First-principles data

We ran PBE0-D3(BJ)//ωB97X-D3(BJ) on the gas-phase ligand exchange Nb((CH3)3CN)(N(CH3)2)3 + Si2H6 → NbH((CH3)3CN)(N(CH3)2)2 + CH3N(CH3)SiH2SiH3 (remark: not checked against measurements) and found that its reaction enthalpy at 298 K is 48.9 kJ/mol. When a single Cr adatom on monolayer h-BN is calculated with DFT-PBEsol (remark: the same calculation in r2SCAN+rVV10 missed its lab check on barriers; the search for paths was incomplete; a saddle lies slightly off the traced path), the hopping diffusion barrier in the easiest direction is 0.029 eV. When La migration by the vacancy mechanism in Ti3SiC2 in P63/mmc (on Si's site, paired with a vacancy of Si) is calculated with RPBE on r2SCAN geometries (remark: the same calculation in r2SCAN missed its lab check), the activation energy of diffusion at a fixed vacancy concentration is 0.69 eV. When an O atom (bonded to 3 In and 1 Ga; 2.40 Å from the defect) at interstitial H (charge -1; as H on metal; nearest metals Ga at 1.7 Å, In at 1.9 Å, Ga at 3.0 Å, In at 3.2 Å and In at 3.4 Å) in amorphous In-Ga oxide (In:Ga = 2:1) is calculated with DFT-r2SCAN (remark: such values missed their lab check; a learned potential made the glass; the structure isn't a minimum in HSE06; usually not the lowest form at this charge), the quadrupole coupling C_Q of ¹⁷O is -2.28 MHz and the field-gradient asymmetry η is 0.60. We ran HSE06 on r2SCAN geometries on an O atom (bonded to 1 In, 1 Ga and 1 Zn; to 2 In, 1 Ga and 1 Zn without the defect; 3.47 Å from the defect) at an O vacancy holding two H (charge 0; as two H on metals; the missing O was bonded to 3 In and 1 Ga; nearest metals Ga at 1.9 Å, In at 2.3 Å, In at 2.4 Å, In at 2.8 Å and Zn at 3.3 Å) in low-density amorphous InGaZnO4 (5.53 g/cm³) (remark: such values missed their lab check; a learned potential made the glass; includes a lasting rearrangement of the glass) and found that its quadrupole coupling C_Q of ¹⁷O is 3.70 MHz. When the gas-phase protolysis Hf(CH3O)4 + CH3CH2OH → Hf(CH3CH2O)(CH3O)3 + CH3OH is calculated with ωB97X-D3(BJ), the Hf-O distance (reacting bond in the first reactant) is 1.93 Å, the Hf-O Mayer bond order (reacting bond in the first reactant) is 0.98, the Hirshfeld charge on the Hf in the first reactant is 0.88 e, the H-O distance (reacting bond in the second reactant) is 0.96 Å and the H-O Mayer bond order (reacting bond in the second reactant) is 0.98. When the cleavage of H2O* into OH* and H* on the (111) face of rhodium predosed with 2.5 Me-amd per square nanometre (1.57 nm² cell, Me-amd: N,N'-dimethylacetamidinate) is calculated with r2SCAN+rVV10//rev-vdW-DF2 (remark: the same calculation in rev-vdW-DF2 missed its lab check on clean surfaces' barriers; any barrier to entering the layer is left out; the slab's lower magnetic state isn't used), the energy of the transition state relative to the gas-phase reactant is 0.16 eV. When an Be atom inserted into amorphous Ru50Ta50 (relaxed from the largest voids, mean over sites) is calculated with RPBE on r2SCAN geometries (remark: the same calculation in r2SCAN missed its lab check; a learned potential made the glass; single hops understate the barrier to diffusion), the barrier of the easiest single hop is 1.17 eV. When the reaction AlCpCl2* → AlCpCl* + Cl* on Al-terminated Ni2Al3(10-11) is calculated with rev-vdW-DF2 (remark: this method puts whole depositions too far uphill), the reaction energy (each species adsorbed separately) is -0.13 eV. We ran CCSD(T)//ωB97X-D3(BJ) on gaseous AlBr3(PMe3) (name: tribromo(trimethylphosphine)aluminium) (remark: not checked against measurements) and found that its vertical ionization energy is 9.78 eV, its adiabatic ionization energy is 9.16 eV, its adiabatic electron affinity is 0.14 eV and its anion vertical detachment energy is 1.62 eV. When a regular Si-Si bond plus added chlorine in the near-interface region of SiO2-covered Si(001) (model 3) (1.6 Å into the Si from interface 1) is calculated with DFT-HSE06 (remark: one site in one model; the passivant doesn't stay bonded at the defect; the defect moves or rebonds away from this site; not checked against measurements), the binding energy (positive if bound) relative to a free Cl atom (charge +1 before and after) is 2.66 eV and the binding energy (positive if bound) relative to a free Cl atom (Fermi level at the VBM of Si) is 1.67 eV. We ran LC-ωPBE-D3(BJ)/SMD//B3LYP-D4 on the aqueous cleavage of the Si-Si bond of SiF3-SiH(SiH3)2 (a cluster model of silicon) by F⁻ (3 further explicit waters, etchant at 1 mol/L, associative path) (remark: this method missed its lab check) and found that its Gibbs energy of the first intermediate relative to the separated reactants (adduct, 25 °C) is -22.1 kJ/mol, its Gibbs energy of the second transition state relative to the separated reactants (Si-O forms, 25 °C) is 1.0 kJ/mol, its Gibbs energy of the second intermediate relative to the separated reactants (adduct, 25 °C) is -5.8 kJ/mol, its Gibbs energy of the third transition state relative to the separated reactants (Si-Si breaks, 25 °C) is 52.6 kJ/mol, its Gibbs energy of the third intermediate relative to the separated reactants (with the bond broken and a new group on the center, 25 °C) is 29.9 kJ/mol and its Gibbs energy of the product complex relative to the separated reactants (25 °C) is -110.1 kJ/mol. When the reaction Sc* + 3 F* + 3 Hacnac(g) → Sc vacancy + Sc(acnac)3(g) + 3 HF(g) (acnac = 4-iminopent-2-en-2-olate) at a top Sc atom (originally bonded to 5 F) on fivefold site of ScF3(100) (1.62 nm² cell) is calculated with HSE06-D3(BJ)//r2SCAN+rVV10 (remark: r2SCAN+rVV10 missed its lab check on which materials etch; includes a rearrangement of the surface; the vacancy's form may be peculiar to r2SCAN+rVV10), the overall reaction energy per atom removed is 5.40 eV. When a Ga atom (bonded to 4 O at 1.81 to 1.97 Å) in a-Ga-Zn-O (cation ratio Ga:Zn = 1:2) (defect-free, quenched sample 3) is calculated with LAK on r2SCAN geometries (remark: such values missed their lab check; a learned potential made the glass), the quadrupole coupling C_Q of ⁷¹Ga is 25.4 MHz. When the reaction N2H4 → NHNH2* + H* (dissociative adsorption) on InP(110) clean surface (1.47 nm² cell) is calculated with rev-vdW-DF2//r2SCAN+rVV10 (remark: not checked against measurements), the adsorption energy before reaction (negative if bound) is -1.19 eV, the reaction energy (from the separated reactants to the product) is -0.53 eV and the reaction energy (from the separated reactants to the product, at the best site found) is -0.64 eV. We ran DFT-r2SCAN on Ag3Sn in Pmmn (D0a structure, axes b < c < a, in tension along [001], other stresses relaxed) and found that its true tensile stress (at 1% tensile strain) is 0.62 GPa, its true tensile stress (at 2.5% tensile strain) is 1.46 GPa, its true tensile stress (at 5% tensile strain) is 2.63 GPa, its true tensile stress (at 7.5% tensile strain) is 3.32 GPa, its true tensile stress (at 10% tensile strain) is 3.99 GPa and its true tensile stress (at 12.5% tensile strain) is 4.64 GPa. We ran DFT-r2SCAN on an O vacancy near the interface between monoclinic HfO2(001) and amorphous SiO2, HfO2 on top (0.5 Å into the monoclinic HfO2 from interface 2, total charge +2, reaction: H in the O vacancy + H on a nearby anion → the vacancy + H2) (remark: one path at one site in one model; an end point may not be fully relaxed; more than one step, with one saddle converged; the path dips below its start; only H's modes are counted, with one too many at the saddle; not checked against measurements) and found that its zero-point correction to the forward barrier (with hydrogen) is -0.029 eV, its zero-point correction to the forward barrier (with deuterium) is -0.021 eV, its zero-point correction to the reverse barrier (with hydrogen) is 0.047 eV, its zero-point correction to the reverse barrier (with deuterium) is 0.033 eV, its zero-point correction to the reaction energy (with hydrogen) is -0.076 eV and its zero-point correction to the reaction energy (with deuterium) is -0.054 eV. We ran r2SCAN+rVV10 on rescaled PBEsol geometries on a foreign Sn atom on the (111) crystal face of Ir in Fm-3m (unreconstructed, with the B step (close-packed, with a triangular microfacet), on the vicinal (332) surface with terraces 12.5 Å wide, one Sn per 8.1 Å of step, relative to Sn in place of a top-layer Ir atom in the terrace's middle) (remark: not checked against measurements) and found that its site energy (in place of a step-edge Ir atom) is -0.84 eV, its site energy (in place of a top-layer Ir atom at the step's foot) is 1.30 eV, its site energy (attached to the step as an adatom, with the extra Ir atom at the bulk's energy) is -0.75 eV and its site energy (as an adatom on the terrace, with the extra Ir atom at the bulk's energy) is -0.06 eV. We ran DD-PBE0 on HSE06 geometries on hafnium on the aluminum site neighboring titanium on the aluminum site (Hf_Al–Ti_Al) in wurtzite AlN in P63mc (charge -1, spin 3/2, about C1 symmetry, nucleus: Ti with 4 N at 2.07 to 2.18 Å, part of the defect and with the most spin) (remark: not checked against measurements; the ground state is unsure) and found that its quadrupole coupling eQVzz/h of ⁴⁷Ti is -22.3 MHz. We ran r2SCAN ΔSCF on B on Mg's site next to a vacancy of O in MgO in Fm-3m (charge +1, atom: Mg with 5 O at 2.01 to 2.15 Å and 1 B at 2.37 Å, 2.2 Å from the defect) (remark: such values missed their lab check, which had only other elements; the frozen core may make Mg's shifts 10 to 20% too large) and found that its core-level Mg 2p binding-energy shift (relative to the perfect crystal) is 0.51 eV, its initial-state part of the Mg 2p shift (relative to the perfect crystal) is 0.72 eV and its final-state (screening) part of the Mg 2p shift (relative to the perfect crystal) is -0.21 eV. We ran PBEsol on r2SCAN geometries on chromium diffusion by exchange with a vacancy in VN in P-6m2 (on V's site, paired with a vacancy of V) (remark: the same calculation in r2SCAN missed its lab check) and found that its activation energy of diffusion at a fixed vacancy concentration is 2.86 eV. We ran optB88-vdW//rev-vdW-DF2 on *Pt(CH3)F5 + *H → *PtF5 + *CH4 on Pt(111) (remark: the same calculation in rev-vdW-DF2 missed its lab check; the saddle is only one stage's, and another may be higher; DFT didn't follow the whole path) and found that its activation barrier from the separately adsorbed reactants is 1.79 eV. We ran r2SCAN+rVV10//rev-vdW-DF2 on the reaction AlH3(N(CH3)3)* → AlH2(N(CH3)3)* + H* on Al-terminated θ-CuAl2(001) precovered with 2.2 hfac per nm² (1.83 nm² cell, hfac: hexafluoroacetylacetonate) (remark: the same calculation in rev-vdW-DF2 missed its lab check on clean surfaces' barriers; the surface itself rearranges; the layer rearranges into a lower form than its reference; the layer has a lower arrangement that the search missed; counts from the reactant's rearranged layer; the top may be too high, as its layer is in a higher form than the reactant's; the search may have missed a lower arrangement of the layer) and found that its activation barrier from the adsorbed reactant is 0.62 eV. We ran r2SCAN+rVV10 on layered hexagonal (held flat) ZnO with Se on 8.33% of the anion sites (stress-free, Zn48O44Se4 cell) (remark: not checked against measurements) and found that its lattice constant a is 3.453 Å and its lattice constant c is 4.670 Å. When Si-Si bond cleavage in SiHF2-SiH3 (a cluster model of silicon) by NH2O⁻ in aqueous solution (3 further explicit waters, etchant at 1 mol/L, associative path) is calculated with ωB97M-V/SMD//B3LYP-D4 (remark: this method missed its lab check), the Gibbs energy barrier at 25 °C (largest rise from the reactants or any minimum reached first) is 48.8 kJ/mol and the log10 of the Eyring rate per bond in s⁻¹ (25 °C, 1 mol/L of etchant) is 4.2. When gaseous SH(OiPr) (name: hydrido(isopropoxo)sulfur) is calculated with binary-encounter-Bethe (BEB) theory on G0W0 levels//ωB97X-D3(BJ) (remark: not checked against measurements), the total electron-impact ionization cross section at 10 eV is 0.0958 Å², the total electron-impact ionization cross section at 12 eV is 0.549 Å², the total electron-impact ionization cross section at 15 eV is 1.85 Å², the total electron-impact ionization cross section at 20 eV is 4.98 Å², the total electron-impact ionization cross section at 30 eV is 9.65 Å² and the total electron-impact ionization cross section at 50 eV is 13.5 Å². We ran HSE06 ΔSCF on r2SCAN+rVV10 geometries on a surface Si atom (bonded to 4 N, and to N of the adsorbate; 1.5 Å below the adsorbate-free surface's top heavy atom) beside intact adsorbed aniline on amorphous Si3N4 terminated with 4.3 F and 4.3 NH per nm² (coverage 0.86 per nm²) (remark: its lab check passed, but had no case like this; one small patch, and a learned potential made the glass; the surface is metastable, as it has a lower form) and found that its core-level Si 2p3/2 binding energy (from the vacuum level of the adsorbate-free surface, calibrated to one measured line) is 107.10 eV and its core-level Si 2p3/2 binding-energy shift (relative to the substrate's own line) is 0.01 eV. When polar orthorhombic (Pca21) ZrO2 with La on 3.12% of the cation sites and H on 1.56% of the anion sites (stress-free, one quasi-random Zr31LaO63H cell) is calculated with r2SCAN+rVV10, the effective coordination number of La is 7.0, the mean bond length of La is 2.366 Å, the effective coordination number of Zr is 6.7, the mean bond length of Zr is 2.146 Å, the effective coordination number of O is 3.4 and the mean bond length of O is 2.148 Å. We ran PBEsol ΔSCF on HSE06 geometries on an O atom (bonded to 4 Ga at 1.97 to 2.19 Å; 0.2 Å from the defect's centre; 1.4 Å into the GaN from the interface at the Ga face (0001) of GaN) at an N vacancy (charge 0; spin moment 1 μB; 1.3 Å into the GaN from the interface at the Ga face (0001) of GaN) in a stack of SiO2 on polar-face GaN (remark: atoms' shifts narrowly missed their lab check; one small model of the interface; atoms move off their sites; includes this model's interface dipole) and found that its initial-state part of the O 1s shift (relative to the mean line inside the amorphous SiO2 without the defect) is 1.87 eV and its final-state (screening) part of the O 1s shift (relative to the mean line inside the amorphous SiO2 without the defect) is -2.10 eV. We ran r2SCAN on PBEsol geometries on randomly placed Ar atoms on Ru sites in Ru in P63/mmc (6.2 per 100 lattice sites) and found that its density of states at the Fermi level is 0.86 states/(eV atom). We ran r2SCAN+rVV10 on ZrCl4 adsorbed on a fluorinated α-Al2O3(0001) surface bearing 5.1 terminal F/nm² and 5.1 bridging F/nm² (coverage 0.73 per nm², intact) and found that its deformation energy of the surface is 1.58 eV, its deformation energy of the adsorbate is 1.06 eV, its interaction energy of the deformed adsorbate and surface is -3.80 eV, its nonlocal dispersion term of the adsorption energy is -0.37 eV, its zero-point energy change on adsorption is 0.03 eV and its highest harmonic wavenumber of the adsorbate is 435 cm-1. We ran DD-r2SCAN on a vacant aluminum site (Va_Al) in rhombohedral perovskite LaAlO3 (net spin 1 μB at charge 0 and 0 μB at charge -1) (remark: the same atoms are lower as another defect; one charge is never the lowest (negative U)) and found that its transition level above valence band (0/-1) is 1.60 eV and its transition level below conduction band (0/-1) is 4.65 eV.